DFT results

With GGA-PBE, we obtain for monoclinic Mn8Rb2Se9 in No. 12 a net magnetic moment of 0.00 μB per atom.

With r2SCAN+rVV10, we obtain for orthorhombic CsAsO3 in No. 57 a net magnetic moment of 0.00 μB per atom.

With GGA-PBE, we obtain for In2Mo3O12 in C2 a net magnetic moment of 0.00 μB per atom.

Calculations on tetragonal NiLaSi3 in No. 107 with r²SCAN yield a net magnetic moment of 0.00 μB per atom.

With GGA-PBE, we obtain for monoclinic Pt2HoGe2 in No. 14 (remark: 4f moments left out) a net magnetic moment of 0.00 μB per atom.

Calculations on Sr2ZrTiSe6 in P21/m with r2SCAN+D3 yield a net magnetic moment of 0.00 μB per atom.

Calculations on tetragonal AlMnSr2AsO3 in No. 129 with r²SCAN yield a net magnetic moment of 0.46 μB per atom.

Calculations on KCrBr3 in Cc with r2SCAN+rVV10 yield a net magnetic moment of 0.00 μB per atom.

Calculations on K3Mn4Co4As7 in P4/mmm with r²SCAN yield a net magnetic moment of 0.09 μB per atom.

With r²SCAN, we obtain for rhombohedral Co3NiLiO8 in No. 166 (remark: the magnetic order is undecided) a net magnetic moment of 0.00 μB per atom.

Calculations on Na2Co5I12 in P2/m with r2SCAN+U (remark: the magnetic order is undecided) yield a net magnetic moment of 0.00 μB per atom.

Calculations on monoclinic Li4TeO4 in No. 8 with r²SCAN yield a net magnetic moment of 0.00 μB per atom.